Computed values

At the r²SCAN level, cubic RbSrCl₃ shows a formation enthalpy of -2.6 eV atom⁻¹.
According to VASP (PBEsol with hybrid band edges), ZnSe–ZnS alloy (42% ZnS) doped with N to 10^19.4 cm⁻³ and grown at 300 °C, anion share 0.31 and a hydrogen partial pressure of 10^0 bar (remark: hydrogen from H2 or its compound with the anion, whichever gives it the lower chemical potential) has a supersaturation of the dopant of 0.311 eV.
At the r²SCAN level, La₃Au₄Ge₄ (space group Immm, orthorhombic) shows a V/N of 22 Å³ per atom.
At the r2SCAN+rVV10 level, LiTl₂AlF₆ (space group Fm-3m, cubic) shows a magnetization M of 0.0 Bohr magnetons per atom.